HSE06 on r²SCAN geometries predicts that an In atom (bonded to 7 O at 2.10 to 2.62 Å) in amorphous multicomponent oxide with In, Ga and Zn cations in a mole ratio of 4:1:1 (defect-free quenched configuration #6) (remark: such values missed their lab check, which had only other elements; a learned potential made the glass) has a quadrupole coupling C_Q of ¹¹⁵In of 191 MHz.
r2SCAN meta-GGA gives an In atom (bonded to 5 O at 2.05 to 2.39 Å) in amorphous multicomponent oxide with In, Ga and Zn cations in a mole ratio of 5:1:6 (defect-free quenched configuration #6) (remark: such values missed their lab check, which had only other elements; a learned potential made the glass) a quadrupole coupling C_Q of ¹¹⁵In of -121 MHz and a field-gradient asymmetry η of 0.57.
r2SCAN meta-GGA predicts that an In atom (bonded to 6 O at 2.11 to 2.56 Å) in amorphous multicomponent oxide with In, Ga and Zn cations in a mole ratio of 3:2:1 (defect-free quenched configuration #3) (remark: such values missed their lab check, which had only other elements; a learned potential made the glass) has a quadrupole coupling C_Q of ¹¹⁵In of 97 MHz and a field-gradient asymmetry η of 0.77.
r2SCAN meta-GGA predicts that an In atom (bonded to 6 O; 3.61 Å from the defect) at interstitial H (charge -1; as H on metal; nearest metals Zn at 1.8 Å, In at 2.0 Å, In at 3.3 Å, In at 3.3 Å and In at 3.4 Å) in amorphous InZnO_x (In/Zn = 5/1) (remark: such values missed their lab check, which had only other elements; a learned potential made the glass; usually not the lowest form at this charge) has a quadrupole coupling C_Q of ¹¹⁵In of -194 MHz and a field-gradient asymmetry η of 0.61.
HSE06 on r²SCAN geometries gives an In atom (bonded to 5 O at 2.06 to 2.19 Å) in amorphous multicomponent oxide with In, Ga and Zn cations in a mole ratio of 10:1:1 (defect-free quenched configuration #7) (remark: such values missed their lab check, which had only other elements; a learned potential made the glass) a quadrupole coupling C_Q of ¹¹⁵In of 185 MHz.
LAK on r²SCAN geometries gives an In atom (bonded to 5 O; 3.33 Å from the defect) at an O vacancy (charge +2; the missing O was bonded to 3 In; nearest metals In at 2.3 Å, In at 2.6 Å, Ga at 2.9 Å, In at 3.3 Å and Ga at 3.4 Å) in amorphous In-Ga oxide (In:Ga = 2:1) (remark: such values missed their lab check, which had only other elements; a learned potential made the glass) a quadrupole coupling C_Q of ¹¹⁵In of 241 MHz.
r2SCAN meta-GGA predicts that an In atom (bonded to 5 O at 2.05 to 2.55 Å) in amorphous InGaO_x (In/Ga = 1/2) (defect-free quenched configuration #8) (remark: such values missed their lab check, which had only other elements; a learned potential made the glass) has a quadrupole coupling C_Q of ¹¹⁵In of -289 MHz and a field-gradient asymmetry η of 0.32.
LAK on r²SCAN geometries gives an In atom (bonded to 5 O; 2.86 Å from the defect) at interstitial H (charge +1; as a hydroxyl; nearest metals In at 2.6 Å, Ga at 2.6 Å, Ga at 2.7 Å, In at 2.9 Å and In at 2.9 Å) in amorphous InGaO_x (In/Ga = 3/1) (remark: such values missed their lab check, which had only other elements; a learned potential made the glass) a quadrupole coupling C_Q of ¹¹⁵In of 147 MHz.